First-principles data

compound & space group & method & mean lattice thermal conductivity at 300 K [W/(m K)] & lattice thermal conductivity across the c axis at 300 K [W/(m K)] & lattice thermal conductivity along the c axis at 300 K [W/(m K)] & mean lattice thermal conductivity at 300 K with a single isotope of each element [W/(m K)] \\
\hline
ZnCd$_5$Se$_6$ & P31m & r2SCAN & 5.128 & 4.949 & 5.487 & 5.209 \\